crystal, space group, functional, result
MgZn2O3, Imm2, "r2SCAN, for one domain at 0 K", magnitude of d33 along [001] 0.0 pC/N
HfTi5C3, C2/m, r²SCAN, enthalpy of formation -0.70 eV/atom